Calculated properties

We ran EAM (force field) on TiMo3 (space group Immm) and found that its mean atomic volume is 16.0 Å³ per atom.

We ran r2SCAN meta-GGA on Fe substituting for Zn in wurtzite ZnTe (space group P63mc) (25% Fe) and found that its total spin magnetic moment of the cell is 4 Bohr magnetons and its largest local spin magnetic moment μ_spin is 3.502 Bohr magnetons.

When the (0001) surface of Zn4Al3 (space group P63/m) (9.2 Å film) is calculated with HLE17, the workfunction is 4.53 eV.

We ran AM05 on a neutral N interstitial defect (N_i) in SrCu3 (space group C2/m) (36-atom cell) and found that its density of electronic states g(E) within roughly 0.4 eV on either side of the Fermi level is 0.430 states/eV per atom.

We ran HSE06 hybrid DFT on a neutral Ti vacancy defect (VTi) (site 1 of 3) in Ti5MoCo4 (space group P4/mmm) (40-atom cell) and found that its density of electronic states g(E) within roughly 0.4 eV on either side of the Fermi level is 0.623 states/eV per atom.

We ran r2SCAN+rVV10 on a (001) slab of Ni8Sb (space group I4/mmm) (5.4 Å film) and found that its largest local spin magnetic moment μ_spin is 0.689 Bohr magnetons.

We ran HSEsol on Ba2Pt2InPbGe4 (space group P4mm) and found that its theoretical band gap is 0.00 eV.

When Pt4S2Se3Te3 (space group Pm) is calculated with r2SCAN+D3(BJ), the density of electronic states g(E) within roughly 0.4 eV on either side of the Fermi level is 0.262 states/eV per atom.

We ran DFT (PBEsol) on a (100)-oriented slab of Ba3Pd7In2 (about 14 Å thick (on the ordered crystal's own axes), with Al for the outermost In) (remark: doubtful: a label or description may not fit the structure that was computed) and found that its mean nearest-neighbour distance is 2.781 Å, its thickness between the outermost atoms is 12.40 Å and its shortest interatomic distance between a substituted site and the remainder of the film is 2.462 Å.

When Ga substituting for Zn in Y4PtZn2Al (space group R-3m) (1 in 8) is calculated with r2SCAN meta-GGA, the a-axis lattice constant is 5.028 Å, the c lattice constant is 24.54 Å, the mean dopant-site bond length (CN = 14) is 3.291 Å and the ΔV_atom/V_atom is 0.138 %.

We ran r2SCAN meta-GGA on Ag5Zn2Ga4 (space group P-1) and found that its density of electronic states g(E) within roughly 0.4 eV on either side of the Fermi level is 0.260 states/eV per atom.

When a (110) slab of MgIrZn (space group I4mm) (13.3 Å film) is calculated with HSE06 hybrid DFT, the theoretical band gap is 0.00 eV.

When a (10-10) slab of NiPbF6 (space group R-3) (6.0 Å film) is calculated with r2SCAN meta-GGA, the magnetic moment per atom is 0.25 μB per atom.

When Ni incorporated on the Au sublattice (NiAu) (9-fold site) in Sr3Mg4Au4 (space group Immm) (1 in 12) is calculated with DFT (PBEsol), the density of electronic states g(E) within roughly 0.4 eV on either side of the Fermi level is 0.489 states/eV per atom.

When Sr2P2O7 (space group C2/m) is calculated with N12, the electron effective mass m* is 0.52 m₀.

We ran MACE-MPA-0+D3(BJ) (machine-learned potential) on Sr6TeSe2I6 (space group C2/m) and found that its GH is 9.23 GPa, its modulus of elasticity (Hill average) is 24.28 GPa, its frequency of the highest optical mode at Γ in the computed cell is 158.2 cm⁻¹, its Sr2TeI2–Sr2SeI2 mixing energy (R-3m endmembers as reference) is 4.730 meV per atom and its Poisson's ratio (Voigt–Reuss–Hill average) is 0.316.

We ran r2SCAN-L on A15 Nb3Ir and found that its density of electronic states g(E) within roughly 0.4 eV on either side of the Fermi level is 0.773 states/eV per atom.

We ran DFT (PBEsol) on Pb substituting for In (10-fold site) in BaLa3In2 (space group Pmc21) (1 in 8) and found that its density of electronic states g(E) within roughly 0.4 eV on either side of the Fermi level is 1.097 states/eV per atom.

We ran HSE06 hybrid DFT on Sb incorporated on the Ag sublattice (SbAg) in Ba2AgO3 (space group Immm) (1 in 5) and found that its density of electronic states g(E) within roughly 0.4 eV on either side of the Fermi level is 0.094 states/eV per atom.

When B incorporated on the C sublattice (B_C) in V3GaC (space group Cmcm) (1 in 6) is calculated with r2SCAN meta-GGA, the density of electronic states g(E) within roughly 0.4 eV on either side of the Fermi level is 0.640 states/eV per atom.

We ran DFT (PBEsol) on a (10-10)-oriented slab of Sr2LaAg6 (about 14 Å thick ({11-20} on the underlying hexagonal axes), with Au for the outermost Ag) and found that its theoretical band gap is 0.00 eV.

We ran r2SCAN meta-GGA on NaAgZn2In2S6 (space group Pm) and found that its orientationally averaged effective hole mass (harmonic average) is 0.696 m₀.

We ran SG4 on Ba3In2As4 (space group C2/m) (remark: doubtful: it includes the strain energy of another functional's geometry) and found that its enthalpy of formation is -0.79 eV per atom.

When RaCa2Sb2 (space group P-3m1) is calculated with N12, the mean atomic volume is 39.3 Å³ per atom.

When a (010)-oriented slab of BeHg4Te5 (about 9 Å thick (on the ordered crystal's own axes), with S for the outermost Te) is calculated with HSE12, the valence band maximum below the vacuum level is 5.91 eV.

When LaAsTe (space group Pnma) is calculated with HSE06 hybrid DFT, the enthalpy of formation is -1.51 eV per atom.

When LiAg4Cu (space group Amm2) is calculated with HSE06 hybrid DFT (remark: doubtful: the cell and its end members may not have kept one structure), the Ag5Cu–Li5Cu mixing energy (Amm2 endmembers as reference) is -65.04 meV per atom.

We ran PBEsol+SOC on the (11-20) surface of RbNdO2 (space group R-3m) (3.6 Å film) and found that its valence band maximum below the vacuum level is 1.66 eV.

When Al incorporated on the In sublattice (AlIn) in Pt4Pd5In4 (space group P-1) (1 in 8) is calculated with r2SCAN meta-GGA, the density of electronic states g(E) within roughly 0.4 eV on either side of the Fermi level is 0.396 states/eV per atom.

We ran HSE06 hybrid DFT on LaYMg4Cd2 (space group P4/mmm) and found that its c33 is 63.94 GPa, its c44 is 35.34 GPa, its frequency of the highest optical mode at Γ in the computed cell is 234.9 cm⁻¹, its LaYCd6–LaYMg6 mixing energy (P4/mmm endmembers as reference) is 15.29 meV per atom, its Poisson's ratio (Voigt–Reuss–Hill average) is 0.245 and its polycrystalline P-wave velocity is 4.119 km/s.

When a (001)-oriented slab of Pt2NiCu3 (about 11 Å thick (on the ordered crystal's own axes), with Fe for the outermost Cu) is calculated with PBEsol+DMFT, the largest local d moment surviving at long times in the paramagnet is 2.899 Bohr magnetons and the maximum equal-time d-shell moment is 3.010 Bohr magnetons.

When Si incorporated on the Al sublattice (SiAl) (next to 4 Sb) in Ga4Al2P3Sb3 (space group Cm) (25% Si) is calculated with HSE06 hybrid DFT, the theoretical max. energy gap near EF is 1.193 eV and the theoretical electronic gap between occupied and empty levels is 0.000 eV.